M-type lutetium orthotantalate(010) (C2/c), 16.3 Å thick film by HSE06@PBE => electron affinity 3.01 eV